Calculated properties

tetragonal O₈S₂Si (P4̄, no. 81) was studied in r2SCAN+D4, where its exfoliation energy equals 11.6 meV/Å² and its exfoliation energy without the dispersion term equals 2.7 meV/Å². triclinic Br₂S₂Ta (P1̄, no. 2) was studied in r2SCAN+rVV10, where its exfoliation energy equals 14.2 meV/Å².